## Cu2CaO4 in I41/amd
DFT-r2SCAN results
minimum Cu–O interatomic distance: 1.82 Å
minimum Ca–O interatomic distance: 2.25 Å

## Rh5PdAl6 in Immm
DFT-r2SCAN results
minimum Rh–Al interatomic distance: 2.56 Å
minimum Pd–Al interatomic distance: 2.60 Å

## In2Ca5 in R-3m
DFT-r2SCAN results
minimum Ca–In interatomic distance: 3.23 Å
nearest-neighbour Ca–Ca distance: 3.52 Å

## Ni2P3O10 in P21/m
r2SCAN+U results
minimum P–O interatomic distance: 1.49 Å
minimum Ni–O interatomic distance: 1.98 Å

## LaFeCuC in P4/nmm
DFT-r2SCAN results
minimum Fe–C interatomic distance: 2.00 Å
nearest-neighbour Cu–Cu distance: 2.41 Å
minimum La–C interatomic distance: 2.84 Å

## SrY3Rh8 in R3m
DFT-r2SCAN results
nearest-neighbour Rh–Rh distance: 2.63 Å
minimum Y–Rh interatomic distance: 3.08 Å
minimum Sr–Rh interatomic distance: 3.12 Å

## Li5InO4 in P2/m
DFT-r2SCAN results
minimum Li–O interatomic distance: 1.85 Å
minimum In–O interatomic distance: 2.15 Å

## RuNb4Ti4 in Fmmm
DFT-r2SCAN results
minimum Ti–Ru interatomic distance: 2.67 Å
nearest-neighbour Nb–Nb distance: 2.73 Å
minimum Ti–Nb interatomic distance: 2.78 Å

## La2Bi2O7 in P21
DFT-r2SCAN results
minimum Bi–O interatomic distance: 2.05 Å
minimum La–O interatomic distance: 2.36 Å

## C7H6INO4S in P21/c
r2SCAN+rVV10 results
minimum N–I interatomic distance: 2.13 Å

## Fe3TeO8 in P2
r2SCAN+U results
minimum Fe–O interatomic distance: 1.84 Å
minimum Te–O interatomic distance: 1.91 Å

## PmCe3K4S8 in R-3m
r2SCAN+rVV10 results
minimum Pm–S interatomic distance: 2.85 Å
minimum Ce–S interatomic distance: 2.87 Å
minimum K–S interatomic distance: 3.21 Å

## Mg8ScY2 in C2/m
DFT-r2SCAN results
nearest-neighbour Mg–Mg distance: 3.01 Å
minimum Sc–Mg interatomic distance: 3.03 Å
minimum Y–Mg interatomic distance: 3.25 Å

## Au2BaS2 in I41/amd
r2SCAN+rVV10 results
minimum Au–S interatomic distance: 2.31 Å
minimum Ba–S interatomic distance: 3.14 Å

## Pr5C2Br8 in P-1
r2SCAN+rVV10 results
nearest-neighbour C–C distance: 1.40 Å
minimum Pr–C interatomic distance: 2.31 Å
minimum Pr–Br interatomic distance: 2.89 Å

## C28H26N4NiS4 in P-1
r2SCAN+rVV10 results
minimum H–C interatomic distance: 1.08 Å
minimum N–C interatomic distance: 1.32 Å
nearest-neighbour C–C distance: 1.39 Å
minimum C–S interatomic distance: 1.72 Å
minimum Ni–S interatomic distance: 2.19 Å

## Sr2Zn3F10 in C2/m
DFT-r2SCAN results
minimum Zn–F interatomic distance: 1.95 Å
minimum Sr–F interatomic distance: 2.49 Å

## MnCa2As2 in Ibam
DFT-r2SCAN results
minimum Mn–As interatomic distance: 2.53 Å
minimum Ca–As interatomic distance: 2.97 Å

## Rh6Y2B in Fm-3m
DFT-r2SCAN results
minimum Rh–B interatomic distance: 2.10 Å
minimum Y–Rh interatomic distance: 2.89 Å

## In3Fe2Zr3 in P-62m
DFT-r2SCAN results
minimum Zr–Fe interatomic distance: 2.76 Å
minimum Fe–In interatomic distance: 2.86 Å

## PuScBa2O6 in P-1
DFT-r2SCAN results
minimum Sc–O interatomic distance: 2.11 Å
minimum Pu–O interatomic distance: 2.13 Å
minimum Ba–O interatomic distance: 2.80 Å

## TiLi4Se4 in I-42m
DFT-r2SCAN results
minimum Ti–Se interatomic distance: 2.38 Å
minimum Li–Se interatomic distance: 2.58 Å

## ZrRhCuGa in F-43m
DFT-r2SCAN results
minimum Rh–Ga interatomic distance: 2.71 Å
minimum Zr–Cu interatomic distance: 2.71 Å
minimum Zr–Rh interatomic distance: 2.71 Å

## C22H34N2Ni2O20 in P-1
r2SCAN+rVV10 results
minimum H–O interatomic distance: 0.98 Å
minimum N–H interatomic distance: 1.04 Å
minimum H–C interatomic distance: 1.08 Å
minimum C–O interatomic distance: 1.26 Å
nearest-neighbour C–C distance: 1.39 Å
minimum Ni–O interatomic distance: 2.02 Å

## C17H14ClFN2O in P-1
r2SCAN+rVV10 results
minimum C–H interatomic distance: 1.08 Å
minimum C–O interatomic distance: 1.23 Å
minimum C–N interatomic distance: 1.29 Å
minimum C–F interatomic distance: 1.35 Å
nearest-neighbour C–C distance: 1.38 Å
minimum C–Cl interatomic distance: 1.74 Å

## La12Fe6Sn in Im-3
DFT-r2SCAN results
nearest-neighbour Fe–Fe distance: 2.21 Å
minimum La–Fe interatomic distance: 2.90 Å
minimum La–Sn interatomic distance: 3.69 Å

## NpU2Ba3O9 in C2/m
r2SCAN+U results
minimum U–O interatomic distance: 2.20 Å
minimum Np–O interatomic distance: 2.22 Å
minimum Ba–O interatomic distance: 2.76 Å

## AuMnTl2Br6 in P1
r2SCAN+U+rVV10 results
minimum Au–Br interatomic distance: 2.42 Å
minimum Mn–Br interatomic distance: 2.47 Å
minimum Tl–Au interatomic distance: 3.10 Å

## Pt2Ni2Co3 in C2/m
DFT-r2SCAN results
nearest-neighbour Co–Co distance: 2.52 Å
nearest-neighbour Ni–Ni distance: 2.54 Å
minimum Ni–Pt interatomic distance: 2.54 Å

## RhHfY in Imma
DFT-r2SCAN results
minimum Hf–Rh interatomic distance: 2.77 Å
minimum Y–Rh interatomic distance: 2.93 Å

## FeMnScB2 in I-4m2
DFT-r2SCAN results
nearest-neighbour B–B distance: 1.84 Å
minimum Fe–B interatomic distance: 2.18 Å
minimum Mn–B interatomic distance: 2.18 Å
minimum Sc–B interatomic distance: 2.58 Å

## BiLi2KCl6 in R-3
r2SCAN+rVV10 results
minimum Li–Cl interatomic distance: 2.52 Å
minimum Bi–Cl interatomic distance: 2.71 Å
minimum K–Cl interatomic distance: 3.11 Å